First-principles data

* TlMnSbI6 in P312, (11-20) surface, 7.5 Å film: HISS conduction band minimum below the vacuum level 3.63 eV
* TaTe₄I in P-1, atomically thin sheet, 1L: HSE06+D3 conduction band minimum below the vacuum level 4.50 eV
* λ-MnO₂, (001) slab, film 8.0 angstroms in thickness: HSE06 (remark: not the ground state) conduction band minimum below the vacuum level 4.75 eV; vs experiment: MnO2 (β, P42/mnm): electron affinity 5.29 eV (pyrolytic, high vacuum after heat treatment)
* BaTeSe2 in C2/c, (001) surface, 10.8 Å film: HSE06 conduction band minimum below the vacuum level 4.00 eV
* BiSbSe₂Te in P2₁/m, atomically thin sheet, 1L: LDA conduction band minimum below the vacuum level 4.93 eV
* SrMgZn₂F₈ in Cmmm, (010) slab, film 10.6 angstroms in thickness: WC conduction band minimum below the vacuum level 2.92 eV
* CrSeBr, sheet: r²SCAN conduction band minimum below the vacuum level 5.70 eV
* KNaC₂ in Pnma, (010) slab, film 8.2 angstroms in thickness: r2SCAN+D3(BJ)-ATM conduction band minimum below the vacuum level 0.91 eV
* roterbärite (CuPdBiSe₃), (010) slab, film 7.9 angstroms in thickness: PBEsol conduction band minimum below the vacuum level 5.08 eV
* Ca2GeS4 in Fddd, (001) surface, 7.5 Å film: HSE06 conduction band minimum below the vacuum level 3.42 eV
* Ag₂CdSiS₃Se in Cm, (010) slab, film 15.7 angstroms in thickness: WC conduction band minimum below the vacuum level 4.47 eV
* RbSb in P2₁2₁2₁, (001) slab, film 6.4 angstroms in thickness: PBEsol conduction band minimum below the vacuum level 1.51 eV
* HgBiAs in R3m, (11-20) surface, 6.0 Å film: SG4 conduction band minimum below the vacuum level 4.18 eV
* Pt₄S₂Se₃Te₃ in Cm, atomically thin sheet, 1L: LDA (remark: doubtful) conduction band minimum below the vacuum level 4.33 eV
* LiRhSe2 in P-3m1, (10-10) surface, 16.3 Å film: HSE06 conduction band minimum below the vacuum level 5.01 eV
* KNaPdSe₂ in Cmc2₁, (110) slab, film 3.6 angstroms in thickness: HISS conduction band minimum below the vacuum level 2.25 eV
* In3GaP2Sb2 in R3m, (11-20) surface, 10.8 Å film: HSE06 conduction band minimum below the vacuum level 3.83 eV
* Sr₂ZnNAs in P2₁/m, (100) slab, film 13.0 angstroms in thickness: TM conduction band minimum below the vacuum level 1.71 eV
* Mg₂Al₂S₃Te₂ in P-3m1, atomically thin sheet, thickness of 2 layers: rev-vdW-DF2 conduction band minimum below the vacuum level 3.18 eV
* Cs₂Cd₂SnTe₄ in C2/m, (010) slab, film 7.0 angstroms in thickness: r²SCAN conduction band minimum below the vacuum level 2.08 eV
* LaFI₂ in P6₃/mmc, atomically thin sheet, 1L: HSE06+D3 conduction band minimum below the vacuum level 3.33 eV
* CaAl₂Te₄ in P4/nbm, (100) slab, film 12.0 angstroms in thickness: r2SCAN+D4 conduction band minimum below the vacuum level 3.79 eV
* Pt₄S₃Se₅, atomically thin sheet: HSE12s (remark: doubtful) conduction band minimum below the vacuum level 4.07 eV
* IrSbS in Pca2₁, (100) slab, film 9.0 angstroms in thickness: PBEsol conduction band minimum below the vacuum level 4.75 eV
* SrMg₃SnN₄ in Cm, (010) slab, film 5.2 angstroms in thickness: r²SCAN conduction band minimum below the vacuum level 3.82 eV
* Sb2OS2 in Cmc21, (100) surface, 5.8 Å film: PBEsol (remark: doubtful: the cells may differ in a second way, such as a distortion that only some of them made, so their differences needn't come from the stated change) conduction band minimum below the vacuum level 4.41 eV
* wurtzite-derived Mg₂SbN₃, (100) slab, film 15.4 angstroms in thickness: PBEsol+D3(BJ) conduction band minimum below the vacuum level 3.37 eV
* Na₂PtSe₂ in Cmc2₁, (100) slab, film 7.4 angstroms in thickness: HISS conduction band minimum below the vacuum level 3.20 eV
* SrScAgTe₃ in P2₁/m, (100) slab, film 16.2 angstroms in thickness: AM05 conduction band minimum below the vacuum level 4.48 eV
* YI3, sheet: PBEsol conduction band minimum below the vacuum level 3.60 eV
* Cd2Zn2Se3Te in R3m, (11-20) surface, 6.3 Å film: HSE06 conduction band minimum below the vacuum level 3.66 eV
* BaSrTe₂ in R3m, (11-20) slab, film 9.4 angstroms in thickness: TM conduction band minimum below the vacuum level 2.42 eV